Relaxed structures from a DFT study of these cases:
- H2 adsorbed on Cu2O(100) with 5.6 bridging OH per nm² (a model of copper's native oxide), carrying the product of O-H* + MoOCl4 → O-MoOCl3* + HCl
- the reaction MoOCl3* + H2 → MoHOCl2* + HCl on Cu2O(100) with 5.6 bridging OH per nm² (a model of copper's native oxide), carrying the product of O-H* + MoOCl4 → O-MoOCl3* + HCl
- the reaction MoOCl3* + H2 → MoHCl3(OH)* on Cu2O(100) with 5.6 bridging OH per nm² (a model of copper's native oxide), carrying the product of O-H* + MoOCl4 → O-MoOCl3* + HCl

They can include metastable forms and reference structures, such as a clean host or a free molecule. Learned potentials proposed many of the starting structures, and made any amorphous part.

A slab (Cl3Cu64H17MoO41), relaxed in r2SCAN+rVV10 with the first 56 atoms held:
126
Lattice="11.9648 0 0 0 11.9648 0 0 0 27.5" pbc="T T F"
H 2.984 0.804 6.008
H 8.967 0.816 6.012
H 5.975 3.802 6.002
H 11.955 3.81 6.005
H 2.991 6.791 6.003
H 8.97 6.787 6
H -0.001 9.783 6.015
H 5.982 9.79 6.003
O 5.976 2.989 6.521
O 11.957 2.994 6.521
O 2.989 5.976 6.522
O 8.971 5.975 6.521
O 5.98 8.975 6.521
O 11.962 8.967 6.53
O 2.984 11.954 6.526
O 8.966 11.963 6.525
Cu 1.565 0.014 7.71
Cu 4.402 0.014 7.711
Cu 7.549 0.019 7.712
Cu 10.384 0.017 7.71
Cu 1.411 3.013 7.706
Cu 4.558 3.011 7.706
Cu 7.394 3.013 7.707
Cu 10.54 3.014 7.707
Cu 1.57 6.001 7.706
Cu 4.406 5.999 7.708
Cu 7.552 5.999 7.706
Cu 10.388 6.001 7.708
Cu 1.416 8.988 7.714
Cu 4.563 8.997 7.706
Cu 7.397 8.995 7.708
Cu 10.542 8.988 7.713
O 5.975 0.001 8.656
O 2.984 2.988 8.651
O 8.967 2.99 8.653
O 5.98 5.982 8.652
O 11.962 5.983 8.652
O 2.992 8.972 8.655
O 8.968 8.971 8.656
O 11.957 11.963 8.655
Cu 2.983 1.487 9.714
Cu 5.978 1.505 9.71
Cu 8.969 1.488 9.714
Cu 11.958 1.503 9.708
Cu 2.985 4.491 9.708
Cu 5.98 4.481 9.716
Cu 8.97 4.493 9.71
Cu 11.96 4.482 9.714
Cu 2.989 7.469 9.715
Cu 5.978 7.486 9.708
Cu 8.969 7.469 9.718
Cu 11.961 7.485 9.71
Cu 2.986 10.476 9.71
Cu 5.977 10.464 9.718
Cu 8.969 10.476 9.71
Cu 11.958 10.46 9.715
O 5.979 2.99 10.794
O 11.941 2.99 10.785
O 3.047 5.977 10.783
O 8.981 5.977 10.791
O 5.921 8.971 10.788
O 11.892 8.97 10.789
O 3.045 11.962 10.785
O 8.98 11.963 10.789
Cu 10.494 0.014 11.834
Cu 1.552 5.98 11.845
Cu 10.497 5.957 11.834
Cu 1.55 11.954 11.848
Cu 1.469 2.984 11.858
Cu 4.485 2.985 11.868
Cu 7.46 2.986 11.885
Cu 10.456 2.985 11.871
Cu 4.534 5.977 11.869
Cu 7.508 5.977 11.886
Cu 1.397 8.968 11.892
Cu 4.42 8.968 11.856
Cu 7.396 8.968 11.874
Cu 10.383 8.967 11.856
Cu 4.532 11.957 11.87
Cu 7.507 11.956 11.885
O 2.972 2.982 12.912
O 8.962 2.985 12.944
O 0.045 5.975 12.879
O 2.915 8.967 12.917
O 8.882 8.967 12.937
O 0.042 11.957 12.88
O 6.019 5.973 12.955
O 6.019 11.959 12.954
Cu 11.7 7.551 13.8
Cu 11.697 10.383 13.803
Cu 3.075 1.428 13.876
Cu 9.049 1.431 13.913
Cu 11.955 1.548 13.859
Cu 5.977 1.551 13.918
Cu 5.979 4.417 13.919
Cu 11.959 4.421 13.859
Cu 3.071 4.538 13.874
Cu 9.051 4.539 13.914
Cu 3.112 7.406 13.863
Cu 8.991 7.405 13.902
Cu 5.944 7.527 13.925
Cu 5.944 10.406 13.925
Cu 3.115 10.528 13.864
Cu 8.989 10.529 13.9
O 11.349 8.965 14.941
O 3.281 0 15.001
O 11.822 2.984 15.003
O 3.276 5.967 14.997
O 5.867 2.984 15.063
O 9.055 5.974 15.058
O 5.968 8.966 15.063
O 9.051 11.96 15.057
H 9.856 6.005 15.604
H 9.851 11.928 15.605
H 0.545 2.984 15.68
H 6.567 2.983 15.726
H 2.565 6.031 15.657
H 5.214 8.966 15.668
H 2.569 11.9 15.66
Cl 0.375 6.521 16.391
Cl 0.376 11.409 16.388
H 2.644 3.025 16.457
Mo 0.317 8.965 16.601
Cl 2.655 8.965 16.759
H 2.244 2.974 17.086
O 11.38 8.967 17.993

A slab (Cl3Cu64H17MoO41), relaxed in r2SCAN+rVV10 with the first 56 atoms held:
126
Lattice="11.9648 0 0 0 11.9648 0 0 0 27.5" pbc="T T F"
H 2.984 0.804 6.008
H 8.967 0.816 6.012
H 5.975 3.802 6.002
H 11.955 3.81 6.005
H 2.991 6.791 6.003
H 8.97 6.787 6
H -0.001 9.783 6.015
H 5.982 9.79 6.003
O 5.976 2.989 6.521
O 11.957 2.994 6.521
O 2.989 5.976 6.522
O 8.971 5.975 6.521
O 5.98 8.975 6.521
O 11.962 8.967 6.53
O 2.984 11.954 6.526
O 8.966 11.963 6.525
Cu 1.565 0.014 7.71
Cu 4.402 0.014 7.711
Cu 7.549 0.019 7.712
Cu 10.384 0.017 7.71
Cu 1.411 3.013 7.706
Cu 4.558 3.011 7.706
Cu 7.394 3.013 7.707
Cu 10.54 3.014 7.707
Cu 1.57 6.001 7.706
Cu 4.406 5.999 7.708
Cu 7.552 5.999 7.706
Cu 10.388 6.001 7.708
Cu 1.416 8.988 7.714
Cu 4.563 8.997 7.706
Cu 7.397 8.995 7.708
Cu 10.542 8.988 7.713
O 5.975 0.001 8.656
O 2.984 2.988 8.651
O 8.967 2.99 8.653
O 5.98 5.982 8.652
O 11.962 5.983 8.652
O 2.992 8.972 8.655
O 8.968 8.971 8.656
O 11.957 11.963 8.655
Cu 2.983 1.487 9.714
Cu 5.978 1.505 9.71
Cu 8.969 1.488 9.714
Cu 11.958 1.503 9.708
Cu 2.985 4.491 9.708
Cu 5.98 4.481 9.716
Cu 8.97 4.493 9.71
Cu 11.96 4.482 9.714
Cu 2.989 7.469 9.715
Cu 5.978 7.486 9.708
Cu 8.969 7.469 9.718
Cu 11.961 7.485 9.71
Cu 2.986 10.476 9.71
Cu 5.977 10.464 9.718
Cu 8.969 10.476 9.71
Cu 11.958 10.46 9.715
O 5.974 2.99 10.794
O 11.943 2.99 10.785
O 3.047 5.977 10.783
O 8.984 5.977 10.791
O 5.919 8.971 10.788
O 11.893 8.97 10.789
O 3.043 11.962 10.785
O 8.981 11.963 10.79
Cu 10.496 0.014 11.835
Cu 1.553 5.98 11.847
Cu 10.5 5.959 11.834
Cu 1.549 11.955 11.848
Cu 1.467 2.986 11.864
Cu 4.482 2.985 11.871
Cu 7.458 2.987 11.882
Cu 10.455 2.986 11.868
Cu 4.533 5.977 11.869
Cu 7.509 5.978 11.884
Cu 1.395 8.972 11.897
Cu 4.418 8.972 11.855
Cu 7.395 8.968 11.872
Cu 10.383 8.968 11.855
Cu 4.53 11.96 11.872
Cu 7.507 11.959 11.884
O 2.97 2.984 12.918
O 8.961 2.986 12.94
O 0.047 5.98 12.88
O 2.914 8.976 12.92
O 8.882 8.968 12.934
O 0.043 11.958 12.883
O 6.018 0.001 12.953
O 6.02 5.976 12.952
Cu 11.699 7.557 13.799
Cu 11.695 10.379 13.8
Cu 3.078 1.433 13.885
Cu 9.044 1.431 13.91
Cu 5.995 1.556 13.919
Cu 11.939 1.55 13.857
Cu 5.994 4.42 13.919
Cu 11.936 4.423 13.855
Cu 3.091 4.541 13.874
Cu 9.047 4.54 13.91
Cu 3.127 7.414 13.861
Cu 8.988 7.406 13.9
Cu 5.954 7.531 13.922
Cu 5.954 10.412 13.923
Cu 3.121 10.536 13.866
Cu 8.986 10.53 13.899
O 11.339 8.967 14.944
O 3.287 0.005 15.008
O 11.776 2.987 14.996
O 3.306 5.974 14.992
O 5.903 2.988 15.067
O 9.051 5.975 15.056
O 5.988 8.971 15.06
O 9.046 11.961 15.056
H 9.852 6.005 15.601
H 9.847 11.93 15.602
H 0.483 2.992 15.689
H 6.618 2.989 15.715
H 2.601 6.035 15.658
H 5.239 8.97 15.671
H 2.574 11.9 15.666
Cl 0.382 6.521 16.381
Cl 0.369 11.406 16.39
H 2.472 3.215 16.626
Mo 0.312 8.964 16.599
Cl 2.65 8.967 16.754
H 2.011 3.58 17.085
O 11.376 8.956 17.992

A slab (Cl2Cu64H16MoO41), relaxed in r2SCAN+rVV10 with the first 56 atoms held:
124
Lattice="11.9648 0 0 0 11.9648 0 0 0 27.5" pbc="T T F"
H 2.984 0.804 6.008
H 8.967 0.816 6.012
H 5.975 3.802 6.002
H 11.955 3.81 6.005
H 2.991 6.791 6.003
H 8.97 6.787 6
H -0.001 9.783 6.015
H 5.982 9.79 6.003
O 5.976 2.989 6.521
O 11.957 2.994 6.521
O 2.989 5.976 6.522
O 8.971 5.975 6.521
O 5.98 8.975 6.521
O 11.962 8.967 6.53
O 2.984 11.954 6.526
O 8.966 11.963 6.525
Cu 1.565 0.014 7.71
Cu 4.402 0.014 7.711
Cu 7.549 0.019 7.712
Cu 10.384 0.017 7.71
Cu 1.411 3.013 7.706
Cu 4.558 3.011 7.706
Cu 7.394 3.013 7.707
Cu 10.54 3.014 7.707
Cu 1.57 6.001 7.706
Cu 4.406 5.999 7.708
Cu 7.552 5.999 7.706
Cu 10.388 6.001 7.708
Cu 1.416 8.988 7.714
Cu 4.563 8.997 7.706
Cu 7.397 8.995 7.708
Cu 10.542 8.988 7.713
O 5.975 0.001 8.656
O 2.984 2.988 8.651
O 8.967 2.99 8.653
O 5.98 5.982 8.652
O 11.962 5.983 8.652
O 2.992 8.972 8.655
O 8.968 8.971 8.656
O 11.957 11.963 8.655
Cu 2.983 1.487 9.714
Cu 5.978 1.505 9.71
Cu 8.969 1.488 9.714
Cu 11.958 1.503 9.708
Cu 2.985 4.491 9.708
Cu 5.98 4.481 9.716
Cu 8.97 4.493 9.71
Cu 11.96 4.482 9.714
Cu 2.989 7.469 9.715
Cu 5.978 7.486 9.708
Cu 8.969 7.469 9.718
Cu 11.961 7.485 9.71
Cu 2.986 10.476 9.71
Cu 5.977 10.464 9.718
Cu 8.969 10.476 9.71
Cu 11.958 10.46 9.715
O 0.018 2.99 10.79
O 5.938 2.99 10.795
O 2.988 5.976 10.787
O 8.931 5.979 10.788
O 0.008 8.97 10.791
O 6.062 8.971 10.783
O 2.987 11.963 10.789
O 8.93 11.961 10.786
Cu 1.475 0.036 11.835
Cu 10.473 2.986 11.839
Cu 1.477 5.936 11.834
Cu 1.553 8.968 11.8
Cu 4.567 8.968 11.835
Cu 4.464 0.006 11.879
Cu 10.422 0.002 11.854
Cu 1.49 2.986 11.897
Cu 4.467 2.986 11.904
Cu 7.44 2.987 11.856
Cu 4.465 5.965 11.878
Cu 7.452 5.972 11.881
Cu 10.424 5.97 11.856
Cu 7.538 8.968 11.879
Cu 10.511 8.968 11.913
Cu 7.451 11.964 11.881
O 5.954 0.02 12.948
O 11.932 0.031 12.889
O 8.964 2.985 12.884
O 11.935 5.941 12.89
O 5.954 5.951 12.947
O 3.061 8.968 12.867
O 2.977 2.985 12.986
O 9.011 8.969 12.971
Cu 2.978 7.412 13.847
Cu 0.285 7.541 13.754
Cu 0.285 10.397 13.754
Cu 2.978 10.524 13.847
Cu 2.905 1.42 13.938
Cu 8.93 1.444 13.877
Cu 5.963 1.568 13.925
Cu 11.851 1.56 13.903
Cu 5.964 4.405 13.925
Cu 11.853 4.411 13.903
Cu 8.932 4.527 13.876
Cu 2.904 4.551 13.938
Cu 8.882 7.4 13.921
Cu 5.967 7.512 13.903
Cu 5.967 10.424 13.904
Cu 8.879 10.538 13.922
O 0.637 8.969 14.858
O 8.794 0.035 15.04
O 8.798 5.937 15.038
O 2.912 6.015 15.047
O 6.054 8.968 15.015
O 2.913 11.921 15.048
O 5.866 2.986 15.088
O 11.655 2.986 15.053
H 2.107 6.084 15.585
H 2.107 11.853 15.585
H 6.59 2.986 15.724
H 9.545 5.976 15.656
H 5.381 8.968 15.706
H 9.541 11.96 15.658
H 0.329 2.985 15.776
O 9.67 8.974 16.1
Mo 11.337 8.969 16.322
Cl 11.768 6.597 16.531
Cl 11.769 11.341 16.526
H 11.763 8.976 17.967

A slab (Cl3Cu64H17MoO41), relaxed in r2SCAN+rVV10 with the first 56 atoms held:
126
Lattice="11.9648 0 0 0 11.9648 0 0 0 27.5" pbc="T T F"
H 2.984 0.804 6.008
H 8.967 0.816 6.012
H 5.975 3.802 6.002
H 11.955 3.81 6.005
H 2.991 6.791 6.003
H 8.97 6.787 6
H -0.001 9.783 6.015
H 5.982 9.79 6.003
O 5.976 2.989 6.521
O 11.957 2.994 6.521
O 2.989 5.976 6.522
O 8.971 5.975 6.521
O 5.98 8.975 6.521
O 11.962 8.967 6.53
O 2.984 11.954 6.526
O 8.966 11.963 6.525
Cu 1.565 0.014 7.71
Cu 4.402 0.014 7.711
Cu 7.549 0.019 7.712
Cu 10.384 0.017 7.71
Cu 1.411 3.013 7.706
Cu 4.558 3.011 7.706
Cu 7.394 3.013 7.707
Cu 10.54 3.014 7.707
Cu 1.57 6.001 7.706
Cu 4.406 5.999 7.708
Cu 7.552 5.999 7.706
Cu 10.388 6.001 7.708
Cu 1.416 8.988 7.714
Cu 4.563 8.997 7.706
Cu 7.397 8.995 7.708
Cu 10.542 8.988 7.713
O 5.975 0.001 8.656
O 2.984 2.988 8.651
O 8.967 2.99 8.653
O 5.98 5.982 8.652
O 11.962 5.983 8.652
O 2.992 8.972 8.655
O 8.968 8.971 8.656
O 11.957 11.963 8.655
Cu 2.983 1.487 9.714
Cu 5.978 1.505 9.71
Cu 8.969 1.488 9.714
Cu 11.958 1.503 9.708
Cu 2.985 4.491 9.708
Cu 5.98 4.481 9.716
Cu 8.97 4.493 9.71
Cu 11.96 4.482 9.714
Cu 2.989 7.469 9.715
Cu 5.978 7.486 9.708
Cu 8.969 7.469 9.718
Cu 11.961 7.485 9.71
Cu 2.986 10.476 9.71
Cu 5.977 10.464 9.718
Cu 8.969 10.476 9.71
Cu 11.958 10.46 9.715
O 5.977 2.99 10.794
O 11.949 2.99 10.786
O 3.044 5.976 10.783
O 8.982 5.977 10.791
O 5.919 8.971 10.788
O 11.892 8.97 10.789
O 3.043 11.962 10.785
O 8.981 11.963 10.789
Cu 10.496 0.011 11.834
Cu 1.55 5.978 11.847
Cu 10.498 5.958 11.833
Cu 1.548 11.953 11.849
Cu 1.472 2.985 11.866
Cu 4.486 2.986 11.872
Cu 7.464 2.986 11.879
Cu 10.46 2.985 11.866
Cu 4.53 5.974 11.869
Cu 7.506 5.977 11.883
Cu 1.397 8.968 11.893
Cu 4.418 8.967 11.855
Cu 7.395 8.967 11.873
Cu 10.383 8.967 11.855
Cu 4.53 11.959 11.87
Cu 7.506 11.956 11.883
O 2.975 2.983 12.921
O 8.966 2.983 12.938
O 0.044 5.977 12.882
O 2.914 8.966 12.918
O 8.882 8.965 12.935
O 0.042 11.954 12.882
O 6.017 5.973 12.951
O 6.018 11.959 12.952
Cu 11.693 7.552 13.802
Cu 11.692 10.379 13.803
Cu 3.081 1.432 13.888
Cu 9.042 1.429 13.909
Cu 6.011 1.549 13.919
Cu 11.935 1.545 13.86
Cu 6.01 4.418 13.919
Cu 11.936 4.422 13.86
Cu 3.081 4.534 13.887
Cu 9.043 4.537 13.91
Cu 3.118 7.404 13.862
Cu 8.983 7.404 13.901
Cu 5.952 7.526 13.923
Cu 5.952 10.406 13.924
Cu 3.118 10.528 13.862
Cu 8.981 10.528 13.9
O 11.337 8.965 14.943
O 11.766 2.984 14.999
O 3.287 5.97 15.001
O 3.288 11.961 15.002
O 5.93 2.984 15.063
O 9.041 5.972 15.057
O 5.983 8.966 15.061
O 9.04 11.959 15.056
H 9.84 6.003 15.605
H 9.838 11.928 15.605
H 0.45 2.983 15.713
H 6.644 2.984 15.71
H 2.578 6.039 15.662
H 5.234 8.966 15.672
H 2.579 11.892 15.664
Cl 0.37 6.523 16.387
Cl 0.369 11.408 16.386
Mo 0.308 8.965 16.601
Cl 2.645 8.966 16.761
O 11.368 8.966 17.992
H 6.764 9.634 21.219
H 6.746 8.902 21.334

A slab (Cl3Cu64H17MoO41), relaxed in r2SCAN+rVV10 with the first 56 atoms held:
126
Lattice="11.9648 0 0 0 11.9648 0 0 0 27.5" pbc="T T F"
H 2.984 0.804 6.008
H 8.967 0.816 6.012
H 5.975 3.802 6.002
H 11.955 3.81 6.005
H 2.991 6.791 6.003
H 8.97 6.787 6
H -0.001 9.783 6.015
H 5.982 9.79 6.003
O 5.976 2.989 6.521
O 11.957 2.994 6.521
O 2.989 5.976 6.522
O 8.971 5.975 6.521
O 5.98 8.975 6.521
O 11.962 8.967 6.53
O 2.984 11.954 6.526
O 8.966 11.963 6.525
Cu 1.565 0.014 7.71
Cu 4.402 0.014 7.711
Cu 7.549 0.019 7.712
Cu 10.384 0.017 7.71
Cu 1.411 3.013 7.706
Cu 4.558 3.011 7.706
Cu 7.394 3.013 7.707
Cu 10.54 3.014 7.707
Cu 1.57 6.001 7.706
Cu 4.406 5.999 7.708
Cu 7.552 5.999 7.706
Cu 10.388 6.001 7.708
Cu 1.416 8.988 7.714
Cu 4.563 8.997 7.706
Cu 7.397 8.995 7.708
Cu 10.542 8.988 7.713
O 5.975 0.001 8.656
O 2.984 2.988 8.651
O 8.967 2.99 8.653
O 5.98 5.982 8.652
O 11.962 5.983 8.652
O 2.992 8.972 8.655
O 8.968 8.971 8.656
O 11.957 11.963 8.655
Cu 2.983 1.487 9.714
Cu 5.978 1.505 9.71
Cu 8.969 1.488 9.714
Cu 11.958 1.503 9.708
Cu 2.985 4.491 9.708
Cu 5.98 4.481 9.716
Cu 8.97 4.493 9.71
Cu 11.96 4.482 9.714
Cu 2.989 7.469 9.715
Cu 5.978 7.486 9.708
Cu 8.969 7.469 9.718
Cu 11.961 7.485 9.71
Cu 2.986 10.476 9.71
Cu 5.977 10.464 9.718
Cu 8.969 10.476 9.71
Cu 11.958 10.46 9.715
O 5.983 2.99 10.794
O 11.952 2.99 10.789
O 3.042 5.977 10.784
O 8.961 5.978 10.791
O 5.94 8.971 10.79
O 11.898 8.97 10.787
O 3.039 11.962 10.786
O 8.96 11.962 10.789
Cu 1.537 0.013 11.84
Cu 10.474 0.035 11.831
Cu 10.477 5.935 11.831
Cu 1.54 5.957 11.838
Cu 1.481 2.985 11.864
Cu 4.495 2.986 11.873
Cu 7.463 2.985 11.884
Cu 10.462 2.985 11.87
Cu 4.519 5.981 11.88
Cu 7.49 5.983 11.889
Cu 1.408 8.967 11.883
Cu 4.436 8.967 11.85
Cu 7.412 8.967 11.883
Cu 10.39 8.967 11.851
Cu 4.518 11.953 11.881
Cu 7.49 11.95 11.888
O 0.026 0.049 12.869
O 2.986 2.983 12.921
O 8.966 2.983 12.942
O 0.029 5.92 12.868
O 2.929 8.966 12.904
O 8.901 8.966 12.942
O 6.005 5.986 12.964
O 6.005 11.948 12.963
Cu 11.739 7.513 13.768
Cu 11.738 10.421 13.768
Cu 3.013 1.43 13.892
Cu 9.038 1.434 13.919
Cu 5.979 1.545 13.918
Cu 11.95 1.575 13.891
Cu 5.979 4.424 13.918
Cu 11.951 4.394 13.891
Cu 3.013 4.537 13.892
Cu 9.04 4.532 13.919
Cu 3.033 7.402 13.861
Cu 9.005 7.399 13.897
Cu 5.897 7.535 13.935
Cu 5.896 10.399 13.935
Cu 3.034 10.531 13.861
Cu 9.004 10.532 13.896
O 11.499 8.967 14.872
O 3.122 5.975 15.019
O 3.123 11.957 15.019
O 5.877 2.984 15.053
O 11.802 2.985 15.067
O 9.035 5.971 15.055
O 5.883 8.967 15.084
O 9.031 11.959 15.056
H 2.365 6.025 15.626
H 9.822 6.009 15.62
H 2.366 11.906 15.626
H 9.818 11.922 15.622
H 6.573 2.984 15.719
H 5.105 8.967 15.658
H 0.516 2.985 15.752
O 2.247 8.966 16.201
Cl 0.219 6.55 16.462
Mo 0.588 8.966 16.463
H 8.49 8.97 16.494
Cl 0.22 11.382 16.462
H 9.067 8.952 16.966
Cl 11.867 8.966 18.657
